Relaxed structures from a DFT study of Cl on Si's site in Si (Fd-3m)

They can include metastable forms, forms that only their symmetry keeps from distorting, and reference structures, such as a clean host or a free molecule. Many lattices were held, and may come from another functional. Learned potentials proposed many of the starting structures, and made any amorphous part.

A supercell with the defect (1 Cl and 215 Si atoms, net moment 1 μB), relaxed in HSE06:
216
Lattice="16.3327 0 0 0 0 16.3327 0 -16.3327 0" pbc="T T T"
Si 0.681 -15.65 0.682
Si 11.563 -15.651 0.687
Si 6.128 -15.65 0.687
Si 3.4 -12.932 0.676
Si 8.846 -12.93 0.681
Si 14.29 -12.924 0.686
Si 0.681 -10.198 0.691
Si 6.124 -10.21 0.679
Si 11.568 -10.207 0.682
Si 3.404 -7.489 0.676
Si 8.848 -7.486 0.679
Si 14.288 -7.49 0.689
Si 0.681 -4.768 0.682
Si 6.127 -4.766 0.676
Si 11.571 -4.762 0.678
Si 3.406 -2.042 0.681
Si 8.839 -2.043 0.688
Si 14.289 -2.043 0.683
Si 4.762 -14.289 2.04
Si 10.206 -14.288 2.045
Si 15.652 -14.289 2.042
Si 2.042 -11.571 2.04
Si 7.485 -11.569 2.042
Si 12.928 -11.567 2.045
Si 4.764 -8.849 2.039
Si 10.208 -8.846 2.042
Si 15.651 -8.844 2.044
Si 2.043 -6.131 2.037
Si 7.488 -6.126 2.04
Si 12.929 -6.124 2.043
Si 4.768 -3.405 2.037
Si 10.21 -3.403 2.04
Si 15.652 -3.405 2.041
Si 2.044 -0.681 2.039
Si 7.487 -0.679 2.039
Si 12.929 -0.68 2.042
Si 3.403 -15.651 3.4
Si 14.29 -15.651 3.4
Si 8.839 -15.65 3.397
Si 0.68 -12.928 3.401
Si 6.124 -12.93 3.403
Si 11.57 -12.931 3.407
Si 3.403 -10.211 3.4
Si 8.849 -10.21 3.403
Si 14.288 -10.199 3.398
Si 0.683 -7.492 3.397
Si 6.128 -7.489 3.399
Si 11.569 -7.485 3.404
Si 3.41 -4.772 3.392
Si 8.851 -4.765 3.4
Si 14.291 -4.763 3.402
Si 0.684 -2.045 3.397
Si 6.138 -2.046 3.39
Si 11.567 -2.041 3.402
Si 15.652 -11.555 4.75
Si 15.652 -6.139 4.749
Si 2.051 -3.41 4.748
Si 4.79 -0.677 4.737
Si 10.195 -0.679 4.75
Si 2.04 -14.291 4.764
Si 7.487 -14.288 4.765
Si 12.933 -14.293 4.767
Si 4.763 -11.57 4.764
Si 10.21 -11.57 4.766
Si 2.043 -8.851 4.76
Si 7.488 -8.849 4.763
Si 12.929 -8.846 4.766
Si 4.768 -6.128 4.76
Si 10.21 -6.124 4.764
Si 7.491 -3.404 4.759
Si 12.929 -3.401 4.764
Si 15.654 -0.683 4.755
Si 0.68 -15.661 6.121
Si 6.128 -15.651 6.124
Si 11.558 -15.657 6.111
Si 3.4 -12.931 6.126
Si 8.851 -12.932 6.128
Si 14.297 -12.916 6.109
Si 0.681 -10.207 6.122
Si 6.127 -10.211 6.123
Si 11.572 -10.211 6.128
Si 3.409 -7.494 6.118
Si 8.851 -7.489 6.123
Si 14.292 -7.486 6.126
Si 0.695 -4.791 6.097
Si 6.136 -4.772 6.117
Si 11.57 -4.762 6.127
Si 3.452 -2.059 6.076
Si 8.847 -2.041 6.121
Si 14.296 -2.039 6.12
Si 15.647 -3.449 7.441
Si 2.112 -0.686 7.414
Si 4.764 -14.291 7.486
Si 10.215 -14.292 7.489
Si 15.661 -14.266 7.461
Si 2.041 -11.568 7.486
Si 7.488 -11.57 7.485
Si 12.933 -11.574 7.489
Si 4.767 -8.851 7.484
Si 10.21 -8.849 7.486
Si 15.652 -8.848 7.485
Si 2.049 -6.138 7.479
Si 7.491 -6.131 7.484
Si 12.93 -6.124 7.488
Si 4.781 -3.411 7.477
Si 10.205 -3.403 7.487
Si 7.489 -0.68 7.483
Si 12.903 -0.695 7.467
Si 14.08 -15.447 8.672
Si 0.877 -2.219 8.656
Si 3.409 -15.663 8.845
Si 8.845 -15.649 8.845
Si 0.676 -12.925 8.848
Si 6.126 -12.928 8.847
Si 3.405 -10.207 8.846
Si 8.835 -10.197 8.846
Si 14.289 -10.206 8.847
Si 0.684 -7.49 8.844
Si 6.131 -7.493 8.844
Si 11.567 -7.487 8.848
Si 3.437 -4.796 8.832
Si 8.846 -4.768 8.847
Si 6.131 -2.045 8.843
Si 11.547 -12.905 8.854
Si 14.295 -4.768 8.853
Si 11.56 -2.041 8.853
Cl 16.063 -0.857 9.867
Si 2.064 -14.268 10.193
Si 7.486 -14.289 10.208
Si 12.886 -14.252 10.235
Si 4.776 -11.556 10.207
Si 15.65 -11.564 10.21
Si 10.187 -11.547 10.209
Si 2.043 -8.848 10.208
Si 7.483 -8.845 10.209
Si 12.928 -8.847 10.209
Si 4.781 -6.142 10.209
Si 10.195 -6.138 10.209
Si 15.653 -6.133 10.206
Si 2.092 -3.458 10.211
Si 7.488 -3.405 10.208
Si 12.909 -3.418 10.202
Si 4.774 -0.683 10.205
Si 10.201 -0.679 10.209
Si 6.128 -15.652 11.569
Si 11.552 -15.651 11.575
Si 3.417 -12.917 11.565
Si 8.842 -12.924 11.569
Si 14.283 -12.914 11.573
Si 0.68 -10.206 11.57
Si 6.128 -10.201 11.571
Si 11.563 -10.202 11.571
Si 3.402 -7.486 11.569
Si 8.839 -7.49 11.571
Si 14.289 -7.488 11.571
Si 0.676 -4.768 11.565
Si 6.126 -4.764 11.569
Si 11.557 -4.778 11.565
Si 3.409 -2.043 11.561
Si 8.845 -2.043 11.571
Si 14.116 -2.188 11.747
Si 0.864 -15.444 11.784
Si 4.76 -14.294 12.927
Si 10.199 -14.286 12.935
Si 2.038 -11.573 12.927
Si 7.482 -11.567 12.932
Si 12.923 -11.559 12.936
Si 4.761 -8.847 12.931
Si 10.205 -8.843 12.933
Si 15.651 -8.847 12.932
Si 2.039 -6.124 12.931
Si 7.485 -6.124 12.932
Si 12.932 -6.121 12.929
Si 4.764 -3.403 12.931
Si 10.213 -3.4 12.929
Si 7.485 -0.681 12.931
Si 15.618 -14.254 12.971
Si 15.658 -3.424 12.954
Si 2.062 -0.702 12.958
Si 12.892 -0.662 12.967
Si 3.415 -15.655 14.303
Si 8.841 -15.651 14.296
Si 14.281 -15.652 14.309
Si 0.675 -12.909 14.311
Si 6.12 -12.931 14.289
Si 11.567 -12.928 14.293
Si 3.399 -10.211 14.288
Si 8.845 -10.207 14.292
Si 14.289 -10.202 14.297
Si 0.679 -7.488 14.293
Si 6.124 -7.486 14.291
Si 11.569 -7.482 14.291
Si 3.4 -4.762 14.29
Si 8.85 -4.762 14.289
Si 14.295 -4.779 14.306
Si 0.675 -2.045 14.301
Si 6.126 -2.041 14.293
Si 11.548 -2.036 14.314
Si 2.037 -14.293 15.647
Si 4.761 -11.571 15.65
Si 12.932 -3.4 15.649
Si 7.482 -14.289 15.653
Si 12.924 -14.285 15.662
Si 10.206 -11.567 15.654
Si 15.649 -11.549 15.671
Si 2.041 -8.849 15.65
Si 7.485 -8.847 15.652
Si 12.927 -8.843 15.655
Si 4.763 -6.125 15.65
Si 10.209 -6.122 15.651
Si 15.651 -6.139 15.666
Si 2.041 -3.404 15.656
Si 7.488 -3.403 15.65
Si 4.776 -0.68 15.664
Si 10.189 -0.678 15.671
Si 15.651 -0.679 15.659
